## Ca<sub>2</sub>LaSbO<sub>6</sub> [No. 14]
hybrid DFT (HSE06) results
calculated least direct gap: 5.77 eV
calculated band gap with spin-orbit coupling: 5.34 eV
calculated least direct gap with spin-orbit coupling: 5.77 eV

## monoclinic AgSnO(PO4) [C2/c]
hybrid DFT (HSE06) results
calculated band gap: 3.19 eV

## Rb2CoO3 [Cmce]
r²SCAN+U results
mean Bader basin volume (Rb): 25.9 Å³
mean Bader basin volume (Co): 9.2 Å³
mean Bader basin volume (O): 17.6 Å³

## FrCr<sub>5</sub>Se<sub>8</sub> [No. 12]
DFT (r2SCAN) results
calculated band gap: 0.51 eV

## cotunnite-type SnCl2 [Pnma]
r²SCAN+rVV10 shifted to the HSE06 gap results
refractive index at long wavelengths: 2.20
electronic permittivity: 4.84
refractive index at 589 nm: 2.30
birefringence at long wavelengths: 0.093
birefringence at 589 nm: 0.104
Abbe number: 18

## SrLaAgTe<sub>3</sub> [No. 62]
r²SCAN+rVV10 results
nearest neighbours (Ag–Te): 2.79 Å
nearest neighbours (La–Te): 3.20 Å
nearest neighbours (Sr–Te): 3.36 Å

## Ba<sub>4</sub>GaTaO<sub>8</sub> [No. 65]
DFT (r2SCAN) results
hole mass (along c): 1.6 m_e
hole mass (along a): 1.7 m_e
hole mass (along b): 11 m_e

## Nb2Cr3Ru [P63/mmc]
DFT (r2SCAN) results
net moment: 0.00 μB/atom